Q: What does MACE-MPA-0 (machine-learned potential) give for V2MoIr [P4/mmm]?
A: The lowest optical phonon at the zone centre (negative if imaginary) is 84.30 cm⁻¹.

Q: What does WC give for rhombohedral CsFeF₆ [R3̄m]?
A: The lowest optical phonon at the zone centre (negative if imaginary) is 22.33 cm⁻¹.

Q: What does r²SCAN give for Zn2SnSiP4 [I-4]?
A: The lowest optical phonon at the zone centre (negative if imaginary) is 97.22 cm⁻¹, the mean lattice thermal conductivity at 300 K is 27.11 W/(m K), the lattice thermal conductivity across the c axis at 300 K is 27.75 W/(m K), the lattice thermal conductivity along the c axis at 300 K is 25.84 W/(m K) and the mean lattice thermal conductivity at 300 K with a single isotope of each element is 28.65 W/(m K).

Q: What does MACE-MPA-0 (machine-learned potential) give for cubic TaCu₃ [Fm3̄m]?
A: The lowest optical phonon at the zone centre (negative if imaginary) is 139.4 cm⁻¹.

Q: What does r²SCAN give for rhombohedral ordered HgSe₀.₄Te₀.₆ [R3m]?
A: The lowest optical phonon at the zone centre (negative if imaginary) is 15.37 cm⁻¹.

Q: What does GGA-PBEsol give for tetragonal GaAsS₄ [I4̄]?
A: The lowest optical phonon at the zone centre (negative if imaginary) is 80.08 cm⁻¹, the mean electronic relative permittivity is 6.407, the mean lattice thermal conductivity at 300 K is 3.161 W/(m K), the lattice thermal conductivity across the c axis at 300 K is 2.592 W/(m K), the lattice thermal conductivity along the c axis at 300 K is 4.299 W/(m K) and the mean lattice thermal conductivity at 300 K with a single isotope of each element is 3.178 W/(m K).

Q: What does MACE-MPA-0 (machine-learned potential) give for rock-salt zirconium(III) nitride [Fm3̄m] (strained +4.5% in shear between [001] and [110])?
A: The lowest optical phonon at the zone centre (negative if imaginary) is 408.2 cm⁻¹.

Task: estimate the r²SCAN result for Ga3AlAs3Bi [R3m] (remark: metallic, and in good metals electrons carry most of the heat; the lattice part leaves out scattering by electrons, so may be too high).
Answer: lowest optical phonon at the zone centre (negative if imaginary) 35.58 cm⁻¹, mean lattice thermal conductivity at 300 K 15.02 W/(m K), lattice thermal conductivity across the c axis at 300 K 19.10 W/(m K) and mean lattice thermal conductivity at 300 K with a single isotope of each element 15.22 W/(m K)

Task: estimate the HSE result for Ir4Sb4Se3S [R3].
Answer: lowest optical phonon at the zone centre (negative if imaginary) 106.0 cm⁻¹

Task: estimate the r²SCAN result for W2NiAl3 [R-3m].
Answer: lowest optical phonon at the zone centre (negative if imaginary) 120.0 cm⁻¹

Q: What does r²SCAN give for trigonal Rh₃Zn₂Sb [P3̄m1] (+3% [112̄0] uniaxial strain)?
A: The lowest optical phonon at the zone centre (negative if imaginary) is 89.25 cm⁻¹.

Q: What does HSE give for rhombohedral cadmium hafnate (CdHfO₃) [R3̄] ((101̄0) biaxial strain, ε = +0.8%)?
A: The lowest optical phonon at the zone centre (negative if imaginary) is 100.1 cm⁻¹.